Calculated properties

GaAs (space group F-43m) doped with 6.9×10²⁰ cm⁻³ Mn occupying 3.12% of the Ga sublattice (ordered doping, neutral -43m-symmetry centers, lattice parameters constrained to undoped r2SCAN values, excluding spin-orbit coupling) was studied in LAK on r2SCAN geometries (remark: the same calculation in HSE06 missed its lab check), where its calculated carrier-induced bandgap shift at matched hole density (undoped host, uniform neutralising background) equals 0.000 eV, its absorption-edge blueshift for the pristine host with as many holes and a uniform compensating background equals 0.414 eV, its m*_opt (undoped host + jellium, same hole concentration) equals 0.427 m_e and its unscreened plasmon energy of the undoped host at matched hole density in a homogeneous neutralizing background equals 1.49 eV.